Calculations on neutral antisite Se on the Te sublattice (site 2 of 2) in trigonal ordered PtSSe0.6Te0.4 (P3m1) (45-atom cell, chemical potentials of the pure elements) with HSE06+D3(BJ) (remark: doubtful: it includes the strain energy of another functional's geometry) yield an energy of formation of -0.10 eV.
Calculations on monoclinic ordered AlAs0.6Sb0.4(010) surface (Cm) (8.3 Å thick film) with DFT-r2SCAN yield an EA of 4.13 eV.
Calculations on the (110) surface of zinc-blende AlAs (F-43m) (8.0 Å film) with DFT-r2SCAN yield an ionisation energy of 5.66 eV. In experiments on AlAs (F-43m), the ionisation energy is 6 eV.
Calculations on WMo2VSe8 (P3m1) with PBEsol+DMFT yield a largest persistent d-electron local moment in the paramagnet of 0.593 μB and a maximum short-time (τ = 0) d-shell moment of 1.879 μB.
Calculations on the (10-10) surface of kotulskite (PdTe) (P63/mmc) (3.6 Å film) with WC (remark: doubtful: it includes the strain energy of another functional's geometry) yield a surface energy σ of 0.47 J/m².
With HISS, we obtain for tetragonal ordered Sr0.25Ca0.75Ag2Al2 (I4mm) a volume per atom of 21.3 Å³ per atom.
With DFT-HSE06, we obtain for DyAsO4 (I41/amd) a largest single-site spin moment (m_max) of 4.940 μB.
With DFT-r2SCAN, we obtain for tetragonal Ca1 Ge2 Ni1 Ru1(100) surface (I-4m2) (8.0 Å thick film) a D(E) averaged from about 0.2 eV below to about 0.2 eV above E_F of 0.471 states/eV per atom.
With DFT-r2SCAN, we obtain for S substituting for N (site 7 of 8) in Mo5Cr3N8 (P3m1) (4.17% S) a D(E) averaged from about 0.4 eV below to about 0.4 eV above E_F of 0.537 states/eV per atom.
Calculations on orthorhombic Nb1 O7 Y3 (C2221) with ωB97X yield a theoretical widest DOS gap near the Fermi level E_F of 9.546 eV and a theoretical occupied-unoccupied gap of 9.546 eV.
With DFT (LDA), we obtain for Sr2GeO4 (I4/mmm) (remark: doubtful) a harmonic mean of the directional hole effective masses of 1.278 m_0.
Calculations on orthorhombic Ge1 Hf1 Pt1(001) surface (Pnma) (11.5 Å thick film) with DFT-PBEsol yield a surface energy σ of 2.27 J/m².
Calculations on As substituting for Te (site 1 of 3) in Ga8Te3Se4S (P1) (1 in 6) with rVV10 yield a theoretical occupied-unoccupied gap of 0.000 eV and a theoretical widest DOS gap near the Fermi level E_F of 0.200 eV.
With DFT-r2SCAN, we obtain for the (001) surface of Ba2AuO4 (I4/mmm) (19.3 Å film) (remark: doubtful) a vacuum work function of 3.09 eV.
With DFT-r2SCAN, we obtain for trigonal Ag1 In3 Ir1 Pd1 Y3 (P3) a lattice parameter a of 7.760 Å and a c lattice constant of 3.804 Å.
With DFT-r2SCAN, we obtain for a neutral K vacancy in K2MgSnTe4 (I-42m) (32-atom cell) (remark: doubtful) a total magnetic moment per cell of 0.171 μB and a largest single-site spin moment (m_max) of 0.007 μB.
Calculations on a Ni-for-Pd substitution in a sheet of Fe1 O6 Pd2 (substituted fraction x = 1/8) with HISS yield a total magnetic moment per cell of 8 μB and a largest single-site spin moment (m_max) of 2.012 μB.
With PBEsol+DMFT, we obtain for trigonal Ag1 Co3 Ir2(11-20) surface (P3m1) (4.0 Å thick film) a largest persistent d-electron local moment in the paramagnet of 1.479 μB, a maximum short-time (τ = 0) d-shell moment of 1.843 μB and a quasiparticle mass renormalization of 3.571.
With r²SCAN+rVV10, we obtain for a neutral vacant O site (site 5 of 8) in monoclinic Cd3 Ga2 Ge1 O8 (Cm) (28-atom cell, chemical potentials of the pure elements) an energy of formation of 3.19 eV.
With vdW-DF3-opt1, we obtain for the (100) surface of Cd4ZnSTe4 (Imm2) (8.9 Å film) (remark: doubtful: the cells may differ in a second way, such as a distortion that only some of them made, so their differences needn't come from the stated change) a theoretical energy band gap of 1.20 eV.
Calculations on a Ba-for-Nb substitution in rock-salt columbium carbide (substituted fraction x = 1/16) with DFT-r2SCAN yield a lattice parameter a of 4.554 Å, an average bond length at the dopant site (6 nearest neighbors) of 2.459 Å and a volumetric strain based on volume per atom of 4.984 %.
Calculations on cubic Ca1 Pt1 Si1 (P213) with DFT-r2SCAN yield a D(E) averaged from about 0.4 eV below to about 0.4 eV above E_F of 0.246 states/eV per atom.
Calculations on CuGa2AsTe2 (I-4m2) with PET-MAD-S 1.6 (machine-learned potential) yield an arithmetic mean of the Voigt and Reuss shear moduli of 28.58 GPa, a modulus of elasticity (Hill average) of 72.98 GPa, an elastic modulus C11 of 98.49 GPa, an elastic modulus C12 of 22.10 GPa, an elastic modulus C13 of 42.09 GPa and an elastic modulus C33 of 80.41 GPa.
Calculations on monoclinic In5 Sn6 (C2/m) with PET-OMAD-S (machine-learned potential) (remark: doubtful: it relaxed to a cell whose proportions differ from the given one's by over 8%) yield a bulk modulus B of 42 GPa.